{"formula": "As in place of one Si atom in the top plane of the Si-terminated hexagonal MoSi2(10-11) surface", "xc": "rev-vdW-DF2", "remark": "this method missed its lab check on pure metals", "substitution energy of As for Si (As referenced to gas-phase AsH3 minus 3/2 H2, Si to solid Si) [eV]": -1.51, "energy of segregation from the corresponding site 4.5 Å deep to this site (negative if favorable) [eV]": -1.56}